Compound, Symmetry, Functional, Remark, Formation enthalpy [eV/atom]
C2 Cr3 Mo2, "C2/m, #12", PBEsol, -, -0.15
Sn2ZrTiS4Se4, P-1, PET-OMAD-S (machine-learned potential), doubtful: it includes the strain energy of another functional's geometry, -0.80